Computed values

| Formula | Symmetry | System | Theory | Remark | Result |
|---|---|---|---|---|---|
| indium aluminum gallium arsenide In<sub>8</sub>AlGaAs<sub>10</sub> | Cm | uniaxial strain ε = -1% along [010] | DFT-r2SCAN | - | lattice constant a 7.396 Å; b 21.07 Å; unit-cell edge length c 7.396 Å; density 5.402 g/cm3; avg. NN distance r<sub>NN</sub> 2.564 Å; shortest bond length from As to its first coordination sphere 2.452 Å |
| PX-phase lead titanate | - | at 15 GPa | DFT-HSE06 | - | calculated E<sub>g</sub> 2.78 eV |
| Sc<sub>3</sub>Y<sub>5</sub>Sb<sub>6</sub>As<sub>2</sub> | R-3m | - | PET-OMAD-S+D3(BJ) (machine-learned potential) | without LO-TO splitting | highest optical phonon frequency at Γ 247 1/cm |
| AgSe<sub>2</sub>O<sub>5</sub> | C2/c | biaxial ε<sub>∥</sub> = -1.5%, (001) plane | optPBE-vdW | - | volume per atom 15.8 A^3/atom |